Formula	Symmetry	Case	Theory	Remark	Substitution energy [eV]
δ-hafnium nitride	-	substitutional Co on the Hf site (Co_Hf), 1 in 16	PBEsol	-	4.8
TaWSSe3	P3m1, trigonal	substitutional Ga on the W site (Ga_W) (next to 6 Se), 1 in 6	r2SCAN+D3(BJ)	-	3.5
Ga4AlN5	Imm2	O substituting for N (next to 4 Ga), 1 in 25	r2SCAN+D3(BJ)-ATM	doubtful: it includes the strain energy of another functional's geometry	-0.5
YNb2Pd9	P4/mmm, tetragonal	substitutional W on the Nb site (W_Nb), 1 in 8	HSE06	-	2.5
Mg7Y3Ru	P63/mmc, hexagonal	substitutional Ta on the Y site (Ta_Y), 1 in 12	PBEsol	-	1.9
delafossite CuAlO2	R-3m	Be substituting for Al, 1 in 7	HSE06	doubtful: it includes the strain energy of another functional's geometry	3.5
InGa4Al3P8	P-42m	Sb substituting for P (next to 1 Al, 2 Ga and 1 In), 1 in 16	PBEsol+D3(BJ)	doubtful: it includes the strain energy of another functional's geometry	1.1
NbCo2Cu	Fm-3m, cubic	substitutional Ag on the Cu site (Ag_Cu), 1 in 8	HSE06	-	1.2